r2SCAN meta-GGA gives Y₃PdAl₃Ge₂ [P6̄2m, No. 189] a real part of the dielectric constant at a wavelength of 633 nm of 6.2 and an imaginary permittivity ε″ at 633 nm of 21.
r2SCAN meta-GGA predicts that K₂IrOs₃O₁₂ [C2, No. 5] has a net spin moment of 0.00 μ_B/atom.